Calculated properties

Q: What does sX-LDA give for body-centered cubic Ag3PO4 (uniaxially strained by +1.6% along [001])?
A: The calculated direct band gap is 1.953 eV and the median photon energy hν for optical transitions is 10.13 eV.

Task: estimate the GGA-PBEsol result for Zn3STe2 (P3m1, trigonal) (uniaxial ε_[1-100] = +1%, ε_⊥ = 0).
Answer: calculated direct band gap 0.232 eV

Q: What does SCAN give for CaCdMo2O8 (I-4) (on the lattice of SrCaMo2O8)?
A: The calculated direct band gap is 3.033 eV.

Q: What does rev-vdW-DF2 give for MgIn2Se4 (R-3m, rhombohedral)?
A: The calculated direct band gap is 0.279 eV.

Task: estimate the HSE06 hybrid DFT result for Sc2CuAgO4 (C2/m, monoclinic) (at 4.5 GPa).
Answer: calculated direct band gap 3.785 eV

Task: estimate the DD-RSH-CAM result for wolframite-type GaTaO4 (P2/c) (+1% biaxial strain in the (010) plane).
Answer: calculated direct band gap 6.575 eV

Q: What does GW (G0W0 from r²SCAN) give for orthorhombic MoF6 (uniaxial ε_[001] = +1.5%, ε_⊥ = 0)?
A: The calculated direct band gap is 7.644 eV.

Q: What does DFT-LDA give for SiCl4 (I-43m)?
A: The calculated direct band gap is 5.832 eV.